Relaxed structures from a DFT study of Ti on Si's site next to interstitial C in SiC (P63mc); 4H polytype, on the quasi-cubic site of Si

They can include metastable forms, forms that only their symmetry keeps from distorting, and reference structures, such as a clean host or a free molecule. Many lattices were held, and may come from another functional. Learned potentials proposed many of the starting structures, and made any amorphous part.

A supercell with the defect (81 C, 79 Si and 1 Ti atoms, charge -1, net moment 1 μB), relaxed in HSE06:
161
Lattice="-6.1558 10.6622 0 7.6948 -2.6655 -10.0772 -12.3116 -5.3311 0" pbc="T T T"
Si -0.009 -5.333 -10.074
Si 4.635 -2.647 -10.064
Si -9.22 0 -10.074
Si -10.757 2.673 -10.073
Si -4.622 2.656 -10.074
Si 0.028 5.335 -10.063
Si -4.616 -2.662 -10.049
C -6.161 -5.346 -8.205
C -3.08 -5.347 -8.207
C -7.717 -2.661 -8.21
C -1.524 -2.659 -8.205
C 1.544 -2.665 -8.191
C 4.623 -2.664 -8.184
C -9.231 -0.001 -8.184
C -6.172 0.005 -8.207
C -3.065 0.012 -8.204
C 0 0.002 -8.189
C 3.076 0 -8.189
C -10.768 2.667 -8.185
C -7.697 2.663 -8.19
C -4.621 2.661 -8.185
C -1.537 2.671 -8.191
C 1.532 2.668 -8.193
C -6.16 5.33 -8.185
C -3.074 5.331 -8.219
C 0.011 5.334 -8.181
C -4.62 -2.665 -8.136
Si -4.621 -6.216 -7.557
Si -6.212 -3.583 -7.562
Si -3.038 -3.58 -7.573
Si 0.006 -3.553 -7.553
Si -7.696 -0.895 -7.557
Si -1.541 -0.889 -7.555
Si 1.537 -0.89 -7.558
Si 4.612 -0.893 -7.552
Si -4.62 -0.839 -7.572
Si -9.233 1.775 -7.554
Si -6.163 1.774 -7.553
Si -3.075 1.783 -7.552
Si -0.006 1.779 -7.558
Si 3.065 1.777 -7.557
Si -7.699 4.437 -7.553
Si -4.615 4.442 -7.567
Si -1.537 4.448 -7.567
Si 1.542 4.44 -7.553
Si -3.074 7.102 -7.569
Si 0.006 7.111 -7.555
C -7.726 -6.265 -5.664
C -6.353 -3.665 -5.744
C -2.91 -3.654 -5.74
C -9.292 -3.558 -5.666
C -10.778 -0.89 -5.659
C -7.702 -0.899 -5.66
C -1.543 -0.888 -5.657
C 1.531 -0.894 -5.666
C -4.622 -0.692 -5.739
C -12.307 1.778 -5.662
C -9.238 1.774 -5.66
C -6.176 1.792 -5.66
C -3.062 1.807 -5.66
C -0.019 1.779 -5.664
C -10.783 4.444 -5.66
C -7.69 4.419 -5.66
C -4.618 4.439 -5.669
C -1.534 4.458 -5.671
C -6.122 7.111 -5.662
C -3.073 7.089 -5.675
Ti -4.599 -2.654 -5.219
Si -6.203 -5.349 -5.044
Si -7.737 -2.697 -5.045
Si -1.516 -2.67 -5.025
Si -12.309 0.008 -5.041
Si -9.235 -0.004 -5.038
Si -6.162 0.014 -5.045
Si -3.073 0.024 -5.024
Si -0.004 0.001 -5.04
Si 3.067 -0.006 -5.047
Si -10.772 2.671 -5.039
Si -7.698 2.664 -5.038
Si -4.62 2.662 -5.045
Si -1.538 2.688 -5.042
Si 1.511 2.665 -5.038
Si -9.223 5.321 -5.046
Si -6.157 5.333 -5.047
Si -3.081 5.324 -5.045
Si -4.596 7.991 -5.047
Si -1.546 7.973 -5.043
C -3.921 -2.262 -3.477
C -9.246 -5.344 -3.155
C -5.098 -2.945 -3.226
C -7.822 -2.688 -3.15
C -13.854 2.624 -3.151
C -4.624 2.658 -3.151
C -1.519 2.724 -3.151
C -6.161 5.33 -3.152
C -3.085 5.319 -3.152
C -4.555 7.99 -3.157
C -10.812 -2.657 -3.146
C -12.304 0.017 -3.149
C -9.237 0.001 -3.145
C -6.149 -0.026 -3.148
C 0.024 0.015 -3.148
C -2.984 0.141 -3.131
C -10.767 2.667 -3.147
C -7.696 2.665 -3.149
C -12.391 5.23 -3.15
C -9.248 5.352 -3.148
C -7.523 8.009 -3.131
Si -7.723 -4.462 -2.523
Si -10.765 -4.433 -2.525
Si -9.289 -1.777 -2.519
Si -6.309 -1.81 -2.515
Si -12.313 -1.744 -2.513
Si -13.856 0.87 -2.517
Si -10.767 0.898 -2.516
Si -7.687 0.886 -2.523
Si -4.598 0.879 -2.513
Si -1.478 0.974 -2.516
Si -15.362 3.545 -2.525
Si -12.334 3.503 -2.519
Si -9.228 3.565 -2.523
Si -6.156 3.554 -2.525
Si -3.085 3.551 -2.524
Si -10.875 6.102 -2.514
Si -7.69 6.243 -2.515
Si -4.615 6.219 -2.528
Si -6.049 8.896 -2.515
Si -2.74 -1.583 -2.445
C -10.762 -4.44 -0.63
C -12.309 -1.764 -0.614
C -9.242 -1.773 -0.622
C -6.173 -1.772 -0.623
C -13.851 0.881 -0.618
C -10.772 0.891 -0.616
C -7.689 0.893 -0.629
C -4.609 0.885 -0.617
C -1.515 0.904 -0.622
C -12.312 3.542 -0.623
C -15.381 3.555 -0.63
C -9.226 3.557 -0.629
C -6.154 3.556 -0.626
C -3.079 3.552 -0.627
C -13.85 6.218 -0.622
C -10.776 6.199 -0.624
C -7.694 6.228 -0.619
C -4.62 6.224 -0.633
C -9.185 8.911 -0.602
C -6.126 8.895 -0.616
Si -10.766 7.998 -0.052
Si -13.847 -2.662 -0.001
Si -10.774 -2.668 -0.004
Si -9.228 0.004 -0.006
Si -6.156 -0.001 -0.001
Si -13.855 2.662 -0.005
Si -10.765 2.669 -0.005
Si -7.693 2.667 -0.003
Si -4.617 2.664 -0.002
Si -15.386 5.329 -0.002
Si -9.234 5.331 -0.002
Si -6.158 5.333 -0.005
Si -3.088 5.33 -0.009
